Computed values

With HSE, we obtain for Be$_5$Te$_3$Se$_2$ (C2, no. 5) a theoretical least direct gap of 3.24 eV and a theoretical band gap with spin-orbit coupling of 2.61 eV.
With HSE, we obtain for Sr$_3$TeO$_6$ (R$\bar{3}$, no. 148) a theoretical least direct gap of 5.52 eV.
When CaSO4 (Cmcm) is measured, the density is 2.96 g/cm³ (anhydrous). Calculations on anhydrite (CaSO$_4$) with r2SCAN0 yield a theoretical least direct gap of 9.91 eV, a density of 3.00 g/cm³ and an energy above competing phases of -272 meV/atom.
With HSE, we obtain for Sr$_2$LaGaO$_5$ (Ima2, no. 46) a theoretical least direct gap of 5.22 eV, a theoretical band gap with spin-orbit coupling of 5.21 eV, a density of 5.80 g/cm³ and an energy above competing phases of 20 meV/atom.